Calculated properties

compound  space group  functional  remark  static relative permittivity  experiment
Sr5N2SeS  Cm  DFT (PBEsol)  doubtful  18  -
tetragonal ZnAlGaSiAs4  I-4  DFT (PBEsol)  doubtful  14  -
tetragonal Mg4ZnSe5  I-4m2  DFT (PBEsol)  -  8  -
trigonal LaSnSbO6  P312  DFT (PBEsol)  -  14  -
rhombohedral Zn3V2O8  R-3m  DFT (PBEsol)  -  13  -
triclinic Zn12SbAs7O24  P1  DFT (PBEsol)  -  8  -
rhombohedral AgBC4PN3  R3m  DFT (PBEsol)  -  3  -
monoclinic YCuSe2  P2/m  DFT (PBEsol)  doubtful  18  -
monoclinic CuAlSeS  Cc  DFT (PBEsol)  -  9  -
orthorhombic Al3SbAs2  Imm2  DFT (PBEsol)  doubtful  12  -
monoclinic MgZn2HgSSe3  Pm  DFT (PBEsol)  doubtful  12  -
trigonal BaRhO6I  P312  DFT (PBEsol)  -  11  -
FrAgSnCl2F4  C2  DFT (PBEsol)  -  5  -
hexagonal LaLuO3  P6_3/mmc  DFT (PBEsol)  -  19  LaLuO3 (perovskite, Pnma): static permittivity = 22 (single crystal)
tetragonal Ca2ZnN2  I4/mmm  DFT (PBEsol)  doubtful  15  -
KAsSeO6  P312  DFT (PBEsol)  -  8  -
Al2PAs  I-42d  DFT (PBEsol)  -  11  -
monoclinic BaPbAl4O8  Pm  DFT (PBEsol)  -  13  -
cubic SrGa2O4  Fd-3m  r2SCAN+D3(BJ)-ATM  -  12  SrGa2O4 (phase not stated): static permittivity = 9.2 (ceramic, at microwave frequency, sintered at 1275 C)
monoclinic SrAgSbSe3  P2_1/m  DFT (PBEsol)  doubtful  46  -
monoclinic Ca3HfSn2N6  C2/m  DFT (PBEsol)  -  36  -
orthorhombic Na2SnI2Cl2  Cmmm  DFT (PBEsol)  doubtful  15  -
tetragonal Sr4Sb2O  I4mm  DFT (PBEsol)  doubtful  26  -
monoclinic SnGe3Se8  C2  DFT (PBEsol)  doubtful  12  -
orthorhombic K4Li2AlGaP4  I222  DFT (PBEsol)  -  11  -
K3NbO2S2  Fmm2  DFT (PBEsol)  -  7  -
Zn6SiGe2O12  P1  DFT (PBEsol)  -  8  -
beta-LuBO3  -  DFT (PBEsol)  -  13  -
Mg2AgAlSe4  I-42m  DFT (PBEsol)  -  8  -
orthorhombic K2Li2SnTe4  Fmm2  DFT (PBEsol)  doubtful  11  -
tetragonal AgZnPS4  I-4  DFT (PBEsol)  -  9  -
monoclinic In2GaAl2As5  C2  DFT (PBEsol)  doubtful  16  -